With DFT-r2SCAN, we obtain for Pb substituting for Sn (site 2 of 3) in CaNb6Sn6 (P6/mmm) (1 in 18) a lattice parameter a of 5.791 Å, a lattice parameter c of 9.741 Å, a mean dopant-site bond length (CN = 6) of 2.965 Å and a relative variation of the volume per atom of 0.297 %.
With DFT-r2SCAN, we obtain for Ga substituting for In (6-fold site) in Ni2Ag2In5Bi (P3m1) (1 in 15) a substitution energy of -0.10 eV.